Calculated properties

crystal; symmetry; theory; remark; enthalpy of mixing ΔH_mix from the F4̄3m end members ScCu₅ and ScAg₅ [meV per atom]
ScCu₂Ag₃; Imm2, orthorhombic; r2SCAN; doubtful: the cell and its end members may not have kept one structure; 5.211